{"compound": "one W atom on a substrate-free 1H-MoTe₂ single layer with an isolated Te vacancy in the upper atomic plane of Te", "method": "RPBE on r²SCAN+rVV10 geometries", "remark": "not checked against measurements; from below, a trap on the path costs more to leave; assumes that the spin changes freely", "through-layer migration barrier for an atom landing on the upper face, relative to its landing site [eV]": 4.57, "through-layer migration barrier for an atom landing on the lower face, relative to its landing site [eV]": 0.29}